DFT results

PW91 gives FePt3 in P4/mmm (at 3 GPa) a net magnetic moment μ of 0.00 μ_B/atom. In the lab, FePt3 (disordered, Fm-3m) at ambient pressure shows a saturation moment per atom of 1 μB (disordered by plastic deformation, 24.9 at.% Fe).
DFT-LDA gives tetragonal Pd₃Fe₂Mn in No. 123 (+3% shear strain between [001] and [100]) a net magnetic moment μ of 1.73 μ_B/atom.
WC gives tetragonal CoMn in No. 123 (-3% biaxial strain in the (110) plane, other dimensions held) a net magnetic moment μ of 0.30 μ_B/atom.
DFT-LDA gives hexagonal ReVS₂Se₂ in No. 187 a net magnetic moment μ of 0.00 μ_B/atom.
GGA-PBEsol gives cubic SnMn₃C in No. 221 (+1.2% biaxial strain in the (111) plane) a net magnetic moment μ of 0.62 μ_B/atom. Experiment gives unstrained SnMn3C (perovskite, Pm-3m) a saturation moment per atom of 0.42 μB (ferromagnetic, per Mn atom).
PBE+U predicts that monoclinic NiFeGe₂O₆ in No. 15 has a net magnetic moment μ of 0.20 μ_B/atom.
GGA-PBE gives Fe2Co4InSi in R-3m (+1% biaxial strain in the (0001) plane) a net magnetic moment μ of 1.35 μ_B/atom.
DFT-LDA predicts that rhombohedral Ni₃Ag₂SbO₈ in No. 166 (at 8 GPa) has a net magnetic moment μ of 0.21 μ_B/atom.